Within r²SCAN+rVV10, MgInPTe(110) in Pmn21, No. 31 is found to have a surface energy of 0.5 J/m2.
Within r²SCAN+rVV10, the niobium sulfide Nb3S4 in Pnnm, No. 58 is found to have a net moment of 0.0 μB/atom.
Within r²SCAN+U, VSi2O6 in P-1, No. 2 (remark: the magnetic order is undecided) is found to have a largest atomic moment of 0.77 μB, a magnetisation of 0.10 T and a lead of parallel spins over the best other order of 0.0 meV per magnetic atom.
Within HSE06, BaLaAlSnO6 in F-43m, No. 216 is found to have a volume of 12 Å³/atom.
Within r²SCAN+rVV10, Si2O(BO3)2 in R-3, No. 148 is found to have a hole self-trapping energy of 0.90 eV, a depth of the self-trapped hole's level of 2.33 eV and a depth of the level of a hole self-trapped on O of 2.33 eV.
Within r²SCAN+rVV10, Sr2CaF6 in P3112 is found to have a density of 4.04 g/cm³, an energy above competing phases of 12 meV/atom and a cohesive energy of 5.54 eV/atom.
Within r2SCAN, the (221) facet of platinum gallium germanide Pt4Ga3Ge5 in P-43m, No. 215 is found to have a surface energy of 1.0 J/m2.
the gallium chromium oxide Ga3CrO6 in P-4m2, No. 115 was studied in r²SCAN+U, where its shear modulus equals 84 GPa and its Young's modulus equals 218 GPa.
Within r²SCAN+U, the titanium vanadium molybdenum oxide TiV2MoO10 in Pmn21, No. 31 (element: Li) is found to have a capacity on filling it with Li of 65 mAh/g.
NiV2O6 in C2/m was studied in r²SCAN+U+rVV10, where its net moment equals 0.0 μB/atom.
Within LDA, Y4Te4I in I4/m, No. 87 (compare: mixture) is found to have a volume in LDA of 29.45 Å³ per atom and a formation energy in LDA of -1.429 eV per atom.
Within r²SCAN+rVV10, Cs2SiF6 in Fm-3m, No. 225 is found to have an energy of formation of -3.5 eV/atom. In the lab, it shows a formation enthalpy of -2801 kJ/mol (298 K).